First-principles data

Within optB88-vdW//rev-vdW-DF2, the reaction Co(tmeda)Cl2* → Co(CH3N(CH2)CH2CH2N(CH3)CH3)Cl2* + H* on Si-terminated CoSi2(111) precovered with 6.1 Co per nm² (1.49 nm² cell, tmeda: tetramethylethylenediamine) (remark: the same calculation in rev-vdW-DF2 missed its lab check on clean surfaces' barriers; the barrier may be too high, as the path starts above the reactants' lowest state) is found to have an apparent activation barrier, referenced to the gas-phase reactant of -1.63 eV.

An O atom (bonded to 2 In and 2 Zn at 1.89 to 2.21 Å) in amorphous In-Zn oxide (In:Zn = 2:1) (defect-free, quenched sample 6) was studied in DFT (r2SCAN) (remark: such values missed their lab check; a learned potential made the glass), where its ¹⁷O QCC (C_Q) equals 2.56 MHz and its EFG asymmetry parameter η equals 0.76.

Within DFT-PBEsol, the band of the Al-O stretch of O bonded to Al, In and Zn (mixed with the skeletal bend at Al bonded to Cl and three O; Zn-O stretch of O bonded to Al, In and Zn; the lower in wavenumber of 2 such; one mode per cell) at the reacting site after the step O-H* + O-AlCl2* → (O)2AlCl* + HCl (earlier: AlCl3 monomer binds at O-H and loses Cl as HCl) on amorphous InGaZnO4 with 6.9 OH per nm² (1.2 nm² cell) (remark: not checked against measurements; one small patch, and a learned potential made the glass; other bonds also changed, which the equation doesn't show; the product may have lower forms) is found to have a surface-normal component of the infrared intensity per cell of 12 km/mol.

Rh(PF3)2 adsorbed on Si-terminated MnP-type RhSi(011) (axes b < a < c) precovered with 12.6 Si per nm² (1.58 nm² cell) was studied in r2SCAN+rVV10//rev-vdW-DF2 (remark: the same calculation in rev-vdW-DF2 missed its lab check on clean surfaces; the search may have missed a lower arrangement of the layer), where its formation energy (reference phases: Rh(s), HF(g), PH3(g), H2(g)) equals -6.16 eV and its change in adsorption energy relative to the clean surface (positive = weaker binding) equals 0.23 eV.

Within r2SCAN-D4//ωB97X-D3(BJ), the reaction Cr(CO)4(OH2)(g) + e⁻ → Cr(CO)4⁺(g) + H2O(g) + 2e⁻ (remark: not checked against measurements; a ground state's spin is unsure) is found to have a thermochemical threshold Eth(0 K) of 8.79 eV.

Within RPBE//rev-vdW-DF2, the reaction Zr(Cp)* → Zr(cyclo[CCHCHCHCH])* + H* on Al-terminated D023-ZrAl3(110) (remark: this method puts whole depositions too far uphill) is found to have a reaction energy at infinite separation of the adsorbed species of 0.76 eV.

Within RPBE//rev-vdW-DF2, Ti(CH3)Cl3(ads) on Al3Ti(110) (Al-term., 5.7 C2H5/nm² preadsorbed) (A = 1.4 nm²) (remark: the same calculation in rev-vdW-DF2 missed its lab check on clean surfaces; an adsorbed state may be short-lived) is found to have an adsorption energy E_ads (negative = bound) of 0.22 eV.

the reaction CH2CCH* → CH2CC* + H* on Al/Cu-terminated θ-CuAl2(101) was studied in optB88-vdW//rev-vdW-DF2 (remark: the same calculation in rev-vdW-DF2 missed its lab check), where its Ea from the adsorbed reactant equals 1.61 eV.